Simulation summary

SmSb₂O₄Cl (P4/mmm, no. 123) by HSE06 hybrid DFT -> mean density of states in a window of roughly ±0.2 eV centred on E_F 0.278 states/eV per atom, spin polarization near E_F 99.99 %, largest local spin magnetic moment μ_spin 4.968 μ_B
Ir3Si (I4/mcm), +4.5% biaxial strain in the (001) plane by HSE06 hybrid DFT -> mean density of states in a window of roughly ±0.2 eV centred on E_F 0.504 states/eV per atom
GaB₃P₂Sb₂ (Amm2, no. 38) by HSE06 hybrid DFT -> mean density of states in a window of roughly ±0.2 eV centred on E_F 0.073 states/eV per atom
PtNiGeSi (P4mm, no. 99) by r2SCAN+rVV10 -> mean density of states in a window of roughly ±0.2 eV centred on E_F 0.221 states/eV per atom, mean Fermi speed 6.474 10⁵ m/s
CoGaAl (P4₂/mmc, no. 131), +3% uniaxial strain along [001], other dimensions held by TM -> mean density of states in a window of roughly ±0.2 eV centred on E_F 0.529 states/eV per atom, energy difference ΔE with respect to the unstrained lattice 13.38 meV/atom, uniaxial stress (+ tensile, − compressive) 9.020 GPa
SrPt2B2 (Fddd) by DFT (PBEsol) -> mean density of states in a window of roughly ±0.2 eV centred on E_F 0.434 states/eV per atom
TaCo₄Ge₅ (P4/mmm, no. 123) by HISS -> mean density of states in a window of roughly ±0.2 eV centred on E_F 0.277 states/eV per atom, spin polarization near E_F 17.04 %, largest local spin magnetic moment μ_spin 1.278 μ_B
IrAgCu2Al4 (P3m1), +1.6% uniaxial strain along [0001] by MN12-L -> mean density of states in a window of roughly ±0.2 eV centred on E_F 0.222 states/eV per atom
RaVSeO₆ (P312, no. 149), at 6 GPa by MS0 -> mean density of states in a window of roughly ±0.2 eV centred on E_F 0.220 states/eV per atom
Pd₂NiSn₄ (R3̄m, no. 166), +3% uniaxial strain along [1-100] by r2SCAN meta-GGA -> mean density of states in a window of roughly ±0.2 eV centred on E_F 0.352 states/eV per atom, energy difference ΔE with respect to the unstrained lattice 4.259 meV/atom, uniaxial stress (+ tensile, − compressive) 2.269 GPa
Ca₂N₂S (C2/c, no. 15), at 4 GPa by r2SCAN meta-GGA -> mean density of states in a window of roughly ±0.2 eV centred on E_F 0.488 states/eV per atom
TaPt2Pd (Pmmn), +1.6% biaxial strain in the (001) plane by MS-B86bl -> mean density of states in a window of roughly ±0.2 eV centred on E_F 0.464 states/eV per atom
IrCu₅ (R32, no. 155) by r2SCAN meta-GGA -> mean density of states in a window of roughly ±0.2 eV centred on E_F 0.441 states/eV per atom
V₃Co₂Pt (P4/mmm, no. 123), on the lattice of V3Rh2Pt by r2SCAN meta-GGA -> mean density of states in a window of roughly ±0.2 eV centred on E_F 1.167 states/eV per atom, shear modulus (VRH average) 70.68 GPa, VRH Young's modulus 184.4 GPa, c11 299.0 GPa, c12 79.24 GPa, c13 97.36 GPa
PtPd₂In (P4/mmm, no. 123) by LAK -> mean density of states in a window of roughly ±0.2 eV centred on E_F 0.732 states/eV per atom, mean Fermi speed 3.985 10⁵ m/s
ordered GaP₀.₈As₀.₂ (R3̄m, no. 166) by r2SCAN+SOC -> mean density of states in a window of roughly ±0.2 eV centred on E_F 0.457 states/eV per atom
Pd₃Al (Pm3̄m, no. 221) by HSE06 hybrid DFT -> mean density of states in a window of roughly ±0.2 eV centred on E_F 0.444 states/eV per atom, mean Fermi speed 5.783 10⁵ m/s
Zr₂VGe₆ (C222, no. 21) by HSEsol -> mean density of states in a window of roughly ±0.2 eV centred on E_F 0.278 states/eV per atom
SrCuS₂ (P4/mmm, no. 123) by HSE06 hybrid DFT -> mean density of states in a window of roughly ±0.2 eV centred on E_F 0.186 states/eV per atom, mean Fermi speed 10.34 10⁵ m/s
La5Sb4As (Immm) by r2SCAN meta-GGA -> mean density of states in a window of roughly ±0.2 eV centred on E_F 0.072 states/eV per atom
VMo₂Si₂C₅ (P3m1, no. 156) by DFT (PBEsol) -> mean density of states in a window of roughly ±0.2 eV centred on E_F 0.545 states/eV per atom
Ru₂NiAgAl₆ (Amm2, no. 38) by r2SCAN meta-GGA -> mean density of states in a window of roughly ±0.2 eV centred on E_F 0.132 states/eV per atom
U₂Nb (I4/mmm, no. 139) by DFT (PBEsol) -> mean density of states in a window of roughly ±0.2 eV centred on E_F 2.265 states/eV per atom, mean Fermi speed 2.119 10⁵ m/s
TiNi4Al5 (P4/mmm), +2% biaxial strain in the (001) plane, other dimensions held by DFT-LDA -> mean density of states in a window of roughly ±0.2 eV centred on E_F 0.519 states/eV per atom
Y₄BiSb₃ (Cmmm, no. 65), at 1 GPa by OFR2 -> mean density of states in a window of roughly ±0.2 eV centred on E_F 0.125 states/eV per atom
Co2PtPdSi2 (P-4m2) by OFR2 -> mean density of states in a window of roughly ±0.2 eV centred on E_F 0.544 states/eV per atom
TiMoMn₄ (F4̄3m, no. 216) by DFT (PBEsol) (remark: doubtful: the average over energy may be far from the value at the Fermi level itself, and can even change the other way) -> mean density of states in a window of roughly ±0.2 eV centred on E_F 1.600 states/eV per atom
nickeline (NiAs) (P6₃/mmc, no. 194), +3% biaxial strain in the (10-10) plane by WC -> mean density of states in a window of roughly ±0.2 eV centred on E_F 0.570 states/eV per atom, mean Fermi speed 5.486 10⁵ m/s, energy difference ΔE with respect to the unstrained lattice 13.89 meV/atom, mean biaxial stress (tension positive) 5.546 GPa
Hf3MoC3N (Amm2) by HSE06 hybrid DFT -> mean density of states in a window of roughly ±0.2 eV centred on E_F 0.249 states/eV per atom
Nb₃Zr₂W₃ (Immm, no. 71), on the lattice of Nb3V2W3 by HISS -> mean density of states in a window of roughly ±0.2 eV centred on E_F 0.676 states/eV per atom
TiMnTe₄ (P3̄m1, no. 164) by r2SCAN+rVV10 -> mean density of states in a window of roughly ±0.2 eV centred on E_F 0.491 states/eV per atom, spin polarization near E_F 54.57 %, largest local spin magnetic moment μ_spin 3.557 μ_B
Sc₃AuGa₃Ge₂ (P6̄2m, no. 189), on the lattice of Sc3NiGa3Ge2 by r2SCAN+rVV10 -> mean density of states in a window of roughly ±0.2 eV centred on E_F 0.506 states/eV per atom